First-principles data

crystal; space group; system; method; remark; result
GePSe; C2/m; -; r2SCAN+D3(BJ); -; hole effective mass m_h* harmonically averaged over directions 0.574 m₀
Mo2IrO6; P-3m1; at 10 GPa; OFR2; not the ground state; net spin moment 0.42 μB/atom